We ran hybrid DFT (HSE06) on Li on Al's site next to S on N's site in wurtzite AlN (P63mc) (charge +1, spin 1, about Cs symmetry, nucleus: N with 4 Al at 1.88 to 1.90 Å, 2.91 Å from the atom with the most spin, mean of 2 alike) and found that its integrated p spin density inside the atomic PAW sphere is 0.031 electrons.
We ran rev-vdW-DF2 on the band of the symmetric Mo-O stretch of O bonded to Mo and two Zr (mixed with the skeletal bend at Zr bonded to seven O; skeletal bend at Zr bonded to six O; one mode per cell) at the reacting site after the step O-H* + MoO2Cl2 → O-MoO2Cl* + HCl on OH-terminated monoclinic ZrO2(001) (7.5 bridging OH nm⁻²) (1.1 nm² cell) (remark: not checked against measurements; the product may have lower forms; less sure, as it couples to atoms that were held) and found that its integrated IR absorption intensity per cell, polarised along the surface normal is 87 km/mol.
When ZnSe (F-43m) with P on 1.56% of the Se sites (3.4×10²⁰ cm⁻³) (periodic array of neutral dopants, at the undoped r2SCAN lattice, no spin-orbit coupling) is calculated with TASK on r2SCAN geometries (remark: not checked against measurements), the distance of E_F below the VB edge (undoped host, equal number of holes, jellium countercharge) is 0.092 eV.
When the band of the O-H stretch of weakly hydrogen-bonded OH bonded to Si (one mode per cell) at the reacting site before the step O-HfCl3* + tBuOH → O-HfCl2(OtBu)* + HCl (earlier: HfCl4 binds at O-H and loses Cl as HCl) on alpha-cristobalite SiO2 (101) surface carrying 4.9 × 10¹⁴ single silanols/cm² (1.6 nm² cell) is calculated with r2SCAN+rVV10 (remark: such values missed their lab check in r2SCAN+rVV10; rough for a hydrogen-bonded group), the ν_anh (Morse estimate) is 3591 cm^-1.
We ran r2SCAN+rVV10//rev-vdW-DF2 on CO* dissociation to C* and O* on the Si/Ti termination of Ti5Si3(0001) (remark: not checked against measurements; run without spin, with rev-vdW-DF2's change with spin added; the program warned about an electronic state; an adsorbed atom has sunk below the surface) and found that its reaction energy for separately adsorbed reactants and products is -5.23 eV.
When the Cu–Zr complex (Cu_i–Zr_Hf) in monoclinic HfO2 (P2_1/c) (charge +2, spin 1/2, about C1 symmetry, nucleus: Zr with 7 O at 2.04 to 2.26 Å, part of the defect, 3.8 Å from the atom with the most spin) is calculated with DD-PBE0 on HSE06 geometries, the spin-up minus spin-down electron count in the atom's Voronoi cell is 0.003 electrons.
We ran DFT (r2SCAN) on an H atom (of a hydroxyl; nearest O at 0.969 and 2.30 Å; its O has In at 2.03 Å (which has 4 O), In at 2.17 Å (6 O)) at interstitial H (charge +1; as a hydroxyl; nearest metals In at 2.4 Å, In at 2.4 Å, In at 3.0 Å, Ga at 3.1 Å and Ga at 3.1 Å) in amorphous ternary oxide containing indium and gallium in a mole ratio of 2 to 1 (remark: such values missed their lab check, which had only other elements; a learned potential made the glass) and found that its C_Q(²H) is 0.285 MHz and its EFG asymmetry parameter η is 0.10.
When an ordered monolayer of the phosphonic acid C11H23O3P (R-PO(OH)2 → RPO3H* + ½ H2, R = undec-10-enyl) on bare Al(111) (4.15 molecules per nm², 2 per cell) is calculated with rev-vdW-DF2 (remark: this kind of calculation missed its lab check), the SAM thickness (uncoated surface's top atom to molecules' top atom, H atoms excluded) is 14.0 Å.
When aqueous cleavage of the Ge-O bond in Ge(GeH3)3-OGeH3 (cluster model of germanium's native oxide) by HF (3 further explicit waters, etchant at 1 mol/L, associative path) is calculated with ωB97M-V/SMD//B3LYP-D4 (remark: this method missed its lab check; rough, as its top isn't a saddle), the gas-phase electronic contribution to the activation free energy at 25 °C is 202.2 kJ/mol, the implicit solvation term in ΔG‡ (25 °C) is -187.1 kJ/mol, the contribution of the zero-point energy change to the free energy of activation at 25 °C is 3.6 kJ/mol, the ΔH_therm contribution to ΔG‡(25 °C) is 4.2 kJ/mol and the -TΔS term in the Gibbs free energy barrier at 25 °C is 44.0 kJ/mol.
We ran r2SCAN on HSE06 geometries on Be on B's site next to C on B's site in h-BN (P63/mmc) (at the measured lattice, charge -1, spin 1/2, about Cs symmetry, nucleus: B with 3 N at 1.40 to 1.48 Å, 2.54 Å from the atom with the most spin) (remark: in a test radical the isotropic part was over 25% off the all-electron value) and found that its a_iso(¹¹B) is 6.08 MHz and its ¹¹B anisotropic hyperfine constant b (A∥ = a + 2b) is 2.45 MHz.
When a Ni interstitial defect (Ni_i) in cubic BAs (F-43m) (in the lowest form on its migration path) is calculated with hybrid DFT (HSE06) (remark: not checked against measurements), the Ω_rel at q = 0 is 7.8 Å^3.
We ran r2SCAN+rVV10//rev-vdW-DF2 on the reaction WO(OH)Cl2* + H* → WOCl2* + H2O* on W(110) (remark: this method puts whole depositions too far uphill) and found that its reaction energy for separately adsorbed reactants and products is 1.29 eV.
When C on O's site next to C on O's site in alpha-Al2O3 (R-3c) (charge +1, spin 1/2, about C1 symmetry, nucleus: C with 1 C at 1.32 Å and 3 Al at 2.04 to 2.10 Å, part of the defect, 1.32 Å from the atom with the most spin) is calculated with r2SCAN on HSE06 geometries, the spin-up minus spin-down electron count in the atom's Voronoi cell is 0.277 electrons.
We ran r2SCAN+rVV10 on antipolar o-ZrO2 (Pbca) with 3.12% of cation sites occupied by Mg and 3.12% by W (stress-free, one quasi-random Zr30MgWO64 cell) and found that its Bader charge of Mg (average) is 1.78 e, its Bader charge of Zr (average) is 2.69 e, its Bader charge of W (average) is 3.14 e and its Bader charge of O (average) is -1.34 e.
We ran hybrid DFT (HSE06) on the vacancy–N complex (VY–NO) in bixbyite Y2O3 (charge +1, spin 1/2, on the Y site with 6 O at a mean 2.28 Å, about C1 symmetry, nucleus: O with 4 Y at 2.27 to 2.33 Å, 3.84 Å from the atom with the most spin, mean of 2 alike) and found that its oxygen-17 hyperfine interaction tensor eigenvalue closest to zero is -0.64 MHz, its intermediate-magnitude principal value of the ¹⁷O hyperfine tensor is -0.68 MHz, its largest-magnitude principal value of the ¹⁷O hyperfine tensor is -3.85 MHz and its core-polarisation term of the isotropic ¹⁷O HFCC is 0.73 MHz.
When a silicon–oxygen divacancy (VSi–VO) in ZrSiO4 (I4_1/amd) (charge -1, spin 1/2, about C1 symmetry, nucleus: Zr with 8 O at 1.92 to 2.38 Å, 4.51 Å from the atom with the most spin) is calculated with hybrid DFT (HSE06) (remark: this charge is never the stable one; the isotropic part is numerically unsure by about 3 MHz; the isotropic part lacks core polarization), the ⁹¹Zr isotropic hyperfine coupling constant is -3.89 MHz.
When a single Sn adatom on Ag(100) is calculated with DFT (PBEsol) (remark: the same calculation in r2SCAN+rVV10 missed its lab check on barriers), the activation energy for adatom hopping along the easiest direction is 0.626 eV and the E_a for exchange with a surface atom is 0.612 eV.
When a single Ti adatom on bare rutile TiO2(110) (unreacted with the surface) is calculated with rev-vdW-DF2 (remark: the same calculation in r2SCAN+rVV10 missed its lab check; the intact adatom is only metastable; depends on the slab's thickness), the binding energy relative to the free atom (positive = bound) is 5.77 eV.
When an extra O atom in amorphous W2C (in one cell, at the highest saddle of the easiest endless path, with nearby atoms W 1.95, W 1.99, W 2.07, W 2.38, W 2.47 Å away, without zero-point energy) is calculated with DFT (r2SCAN) (remark: not checked against measurements; for H in metallic glasses such barriers are mostly above the measured ones; a learned potential made the glass), the activation energy for diffusion Q_d is 2.78 eV.
When the Co(SiH3)(CO)2⁺ (isomerized) + CO + 2e⁻ channel in electron-impact ionization of gas-phase Co(SiH3)(CO)3 is calculated with CCSD(T)//ωB97X-D3(BJ) (remark: not checked against measurements; some of this molecule's thresholds have a large triples correction; spin-contaminated), the thermochemical threshold at 0 K is 9.14 eV.
When vanadium on the Mg site in MgO (charge +2, spin 1/2, about D4h symmetry, nucleus: O with 1 V at 1.99 Å and 5 Mg at 2.13 to 2.27 Å, 1.99 Å from the atom with the most spin, mean of 4 alike) is calculated with PBEsol on HSE06 geometries, the ¹⁷O Fermi contact term is 1.32 MHz, the anisotropic ¹⁷O hyperfine coupling constant b (A∥ = a + 2b) is -5.71 MHz, the oxygen-17 quadrupole coupling constant (QCC) is -1.83 MHz and the spin-up minus spin-down electron count in the atom's Voronoi cell is 0.027 electrons.
We ran harmonic transition-state theory on r2SCAN+rVV10//rev-vdW-DF2 on the Ni(CH2CHCH2)2* + H* → Ni(CH2CHCH2)* + CH3CHCH2* step on the (110) surface of NiAl, Al/Ni-terminated and precovered with 10.7 H per nm² (0.94 nm² cell) (remark: the same calculation in rev-vdW-DF2 missed its lab check on clean surfaces' barriers; the layer rearranges into a higher form than its reference, and a lower one may exist; may be too fast, as any rise to the separated fragments isn't counted) and found that its log10 of the forward rate coefficient in s⁻¹ per surface site at 200 °C, for unit coverages of the reactants is 2.6, its log10 of the forward rate coefficient in s⁻¹ per surface site at 300 °C, for unit coverages of the reactants is 4.6 and its log10 of the forward rate coefficient in s⁻¹ per surface site at 400 °C, for unit coverages of the reactants is 6.0.
When vacancy-mediated migration of In in RuAl (Pm-3m) (on Al's site, paired with a vacancy of Al) is calculated with optB86b-vdW on r2SCAN geometries (remark: not checked against measurements; a structure wasn't relaxed in its final electronic state; an upper bound; activation energies built on it missed their lab check), the E_m (3D) is 3.26 eV and the highest transition-state energy among the impurity hops, referenced to the ground-state impurity–vacancy complex is 3.18 eV.
We ran PBEsol ΔSCF on HSE06 geometries on an O atom (bonded to 3 Hf at 1.98 to 2.16 Å; 1.6 Å from the defect's centre; 0.9 Å into the amorphous HfO2 from the SiO2/HfO2 interface nearest the channel's upper face) at an O vacancy (charge 0; 1.6 Å into the amorphous HfO2 from the SiO2/HfO2 interface nearest the channel's upper face) in a stack of HfO2/SiO2 gate stack on Si(001) (remark: atoms' shifts narrowly missed their lab check; one small model of the interface; atoms move off their sites; the defect has rebonded away from its first site; a final state kept from drawing electrons into an empty level; without the defect, a final state kept from drawing electrons into an empty level) and found that its O 1s core-level shift relative to the same atom in the defect-free structure is -0.60 eV, its O 1s chemical shift due to initial-state effects, relative to the same atom in the defect-free system is -0.51 eV and its final-state (screening) contribution to the O 1s binding energy shift relative to the same atom in the defect-free structure is -0.09 eV.